Calculated properties

N2W in No. 187 (uniaxial [1-100] strain of +1%) was studied in r²SCAN, where its total energy per atom referenced to zero strain equals 1.569 meV per atom and its σ_uniaxial (tensile > 0) equals 5.254 GPa.

Within PET-MAD-S 1.6 (machine-learned potential), Al5Ni3 in No. 123 ((001) biaxial strain, ε = +1%) is found to have a total energy per atom referenced to zero strain of 0.454 meV per atom and an average in-plane stress (tensile positive) of 0.538 GPa.

Within PBE+D3(BJ), HfPtSe4 in No. 10 (uniaxial [001] strain of +1.5%) is found to have a total energy per atom referenced to zero strain of 0.994 meV per atom and a σ_uniaxial (tensile > 0) of 1.030 GPa.

Within MACE-MPA-0+D3(BJ) (machine-learned potential), 2H-GaSb (uniaxial [0001] strain of -1.5%) is found to have a total energy per atom referenced to zero strain of 2.148 meV per atom and a σ_uniaxial (tensile > 0) of -1.622 GPa.